DFT results

formula & symmetry & method & remark & E$_{form}$ [eV atom⁻¹] \\
\hline
ZnSnSe$_2$ & I$\bar{4}$2d & r2SCAN & doubtful: it relaxed to a cell whose proportions differ from the given one's by over 8% & -0.44 \\
AuCrZr$_2$ & P4/mmm & MACE-MPA-0 (machine-learned potential) & - & -0.18 \\
InHf$_3$ & P6$_3$/mmc & BLYP & doubtful: it includes the strain energy of another functional's geometry & -0.03 \\
NiCr$_5$Se$_8$ & P2/m & PBEsol & doubtful & -0.44 \\